LDA predicts that K2Se3 (potassium triselenide) [Cmc21] has a mh* (harmonic average over directions) of 0.898 m₀.